Computed values

## andremeyerite BaFe2Si2O7
r2SCAN+U results
net magnetic moment μ: 0.0 μ_B/atom

## monoclinic MgPd3As in No. 12
DFT (r2SCAN) results
Pd–As nearest-neighbor distance: 2.53 angstrom
Mg–Pd nearest-neighbor distance: 2.72 angstrom

## monoclinic MgPt3Si2 in No. 12
DFT (r2SCAN) results
platinum 5d density of states at the Fermi energy per eV per platinum atom: 0.21
silicon 3p density of states at the Fermi energy per eV per silicon atom: 0.33

## tetragonal ordered Hf0.75Ti0.25Ir3 in No. 123
DFT (r2SCAN) results
nearest-neighbour spacing d(Ir–Ir): 2.71 angstrom
Ti–Ir nearest-neighbor distance: 2.71 angstrom
Hf–Ir nearest-neighbor distance: 2.77 angstrom